First-principles data

Calculations on the Nb 3d5/2 XPS peak of ordered LiTa0.5Nb0.5O3 in R3 with HSE06 yield a BE relative to the VBM of 202.84 eV.
With r2SCAN, we obtain for the In 3d XPS peak of ordered In0.25Al0.75N in Cm (reference: indium, in space group 139) a BE relative to the VBM of 442.81 eV, a core-level shift of -1.09 eV, an initial-state component of the XPS chemical shift of -2.40 eV and a relaxation contribution to the binding energy shift of 1.31 eV.
With r2SCAN, we obtain for the O 1s core level of Cs2Zr(IO3)6 in R-3 (reference: IrO2, in space group 136) a BE relative to the VBM of 528.47 eV, a core-level shift of -1.53 eV, an initial-state component of the XPS chemical shift of -3.07 eV and a relaxation contribution to the binding energy shift of 1.54 eV.
Calculations on the S 2p XPS peak of B3 MgS (reference: 2H-TaS2, in space group 194) with r2SCAN yield a BE relative to the VBM of 159.88 eV, a core-level shift of -0.93 eV, an initial-state component of the XPS chemical shift of -2.26 eV and a relaxation contribution to the binding energy shift of 1.32 eV.
Calculations on the Se 3d core level of CdZn3Se4 in P-43m (reference: 2H-NbSe2, in space group 194) with r2SCAN yield a BE relative to the VBM of 53.33 eV, a core-level shift of 0.23 eV, an initial-state component of the XPS chemical shift of -0.50 eV and a relaxation contribution to the binding energy shift of 0.73 eV.
Calculations on the Ba 3d5/2 XPS peak of BaCu2O2 in I4_1/amd with HSE06 yield a BE relative to the VBM of 774.75 eV.
With HSE06, we obtain for the Mo 3d5/2 XPS peak of ordered W0.25Mo0.75Se2 in P-6m2 a BE relative to the VBM of 227.00 eV.
With HSE06, we obtain for the Cu 2p3/2 XPS peak of Cu2CdSiSe2S2 in C2 a BE relative to the VBM of 929.51 eV.
With r2SCAN, we obtain for the O 1s XPS peak of BaV10O15 in Cmce (reference: IrO2, in space group 136) a BE relative to the VBM of 530.33 eV, a core-level shift of 0.33 eV, an initial-state component of the XPS chemical shift of -0.57 eV and a relaxation contribution to the binding energy shift of 0.89 eV.